{"compound": "a-InGaZnO (In:Ga:Zn = 5:1:6)", "system": "O atom (neighbours Zn at 1.98 Å (which has 5 O), In at 2.08 Å (5 O), In at 2.18 Å (6 O), Zn at 2.38 Å (5 O)), melt-quench model no. 1, without defects, 1 eV smearing, energy calibration from the experimental ZnO peak position", "method": "r²SCAN with half a core hole", "remark": "not checked against measurements; a learned potential made the glass", "maximum cross-section σ_max of the 1st of 3 O K-edge absorption peaks [Mb]": 1.02, "O K-edge absorption cross section at the 2nd of 3 peaks [Mb]": 0.86, "O K-edge XANES peak cross-section (peak 3 of 3) [Mb]": 0.52}
{"compound": "SiH3CH3 adsorbed on Si-terminated Mo3Si(110)", "method": "optB88-vdW//rev-vdW-DF2", "remark": "the same calculation in rev-vdW-DF2 missed its lab check on binding energies", "G_ads (harmonic), 10 Pa, 200 °C [eV]": -0.07, "G_ads (harmonic), 10 Pa, 300 °C [eV]": 0.19, "G_ads (harmonic), 10 Pa, 400 °C [eV]": 0.44}
{"compound": "(0001) face of beta-Si3N4 bearing 6.0 fluorine atoms and 6.0 NH groups per square nanometer", "system": "etch step (*N)2(*NH)SiF + HF(g) + NH3(g) → (*N)2SiF2···*NH2 + NH3(g) (HF adding across the Si-N back bond (to *NH), with NH3 as the proton's relay), A_cell = 1.50 nm²", "method": "transition-state theory on HSE06-D3(BJ)//r²SCAN+rVV10", "remark": "r2SCAN+rVV10 missed its lab check on barriers; the products lie above the transition state", "log10 k (k in s⁻¹, reaction from the adsorbed state, 25 °C)": -9.7, "log10 k (k in s⁻¹, reaction from the adsorbed state, 250 °C)": -0.8, "log10 k (k in s⁻¹, reaction from the adsorbed state, 600 °C)": 3.9}
{"compound": "gas-phase dissociative ionization e⁻ + HfF(NMe2)2 → Hf(NMe2)2⁺ + F + 2 e⁻", "method": "B2GP-PLYP-D3(BJ)//ωB97X-D3(BJ)", "remark": "not checked against measurements", "thermodynamic energy threshold E_thr at 0 K [eV]": 12.44}
{"compound": "amorphous indium zinc oxide with an atomic In:Zn ratio of 1:3", "system": "O atom (bonded to 1 In and 3 Zn at 1.98 to 2.12 Å), quenched structure 4, no defects", "method": "HSE06 on r²SCAN geometries", "remark": "such values missed their lab check; a learned potential made the glass; the sign means little, as η is near 1", "¹⁷O quadrupole coupling C_Q (eQV_zz/h) [MHz]": -1.42}
{"compound": "gas-phase dissociation SiH2F(NsBu2)⁺ → SiHF(NsBu2)⁺ + H", "method": "ωB97M-V//ωB97X-D3(BJ)", "remark": "not checked against measurements", "dissociation energy at 0 K [eV]": 2.08}
{"compound": "gas-phase dissociation AlCl2(dmae)⁻ → AlCl(dmae)⁻ + Cl", "system": "dmae: 2-dimethylaminoethoxo", "method": "ωB97M-V//ωB97X-D3(BJ)", "remark": "not checked against measurements; the ion is at best metastable; a dipole-bound anion wouldn't show in this basis", "dissociation energy at 0 K [eV]": 3.80}
{"compound": "Al2O3 in non-crystalline form", "system": "reaction Al-O + CH3OH → Al-OCH3 + H-O of one molecule with one Al-O bond, typical-bond average, N = 3", "method": "r²SCAN+rVV10", "remark": "this method missed its lab check on reaction energies; a learned potential made the glass; the search is unsure in glasses with a metal; many such bonds gave no path; at some sites the attacked bond doesn't fully break; at some sites it includes a lasting rearrangement of the glass", "energy change on reaction, starting from the free gas and the gas-free glass (negative when favoured) [eV]": 3.16}